DFT results

With DFT (PBEsol), we obtain for Co2Pt [Pnma] a ΔEf of -0.05 eV atom⁻¹. Measurements on V2B3 (Cmcm) find a formation enthalpy of -345.18 kJ/mol, or -0.71551 eV/atom (298 K). Calculations on V2B3 [Cmcm] with HSE06 hybrid DFT yield a ΔEf of -0.91 eV atom⁻¹. With MACE-MPA-0 (machine-learned potential), we obtain for CaYSeS [P4/mmm] ((3+3) SL) a ΔEf of -1.96 eV atom⁻¹. With vdW-DF3-opt1, we obtain for A15 W3Si a ΔEf of -0.05 eV atom⁻¹. With MS-PBEl, we obtain for Ba2Sr3Pt [Immm] (remark: doubtful: it includes the strain energy of another functional's geometry) a ΔEf of -0.28 eV atom⁻¹. Calculations on HfTiBr3Cl3 [P31m] ((1+1) SL) with r²SCAN+D3(BJ) yield a ΔEf of -1.86 eV atom⁻¹. With r2SCAN meta-GGA, we obtain for ordered RuSi0.5Ge0.5 [P-3m1] ((3+3) SL) a ΔEf of -0.42 eV atom⁻¹. With HSE06 hybrid DFT, we obtain for Mg4Y6AlZn [P2/m] (1 + 1 superlattice) (remark: doubtful: it includes the strain energy of another functional's geometry) a ΔEf of -0.25 eV atom⁻¹.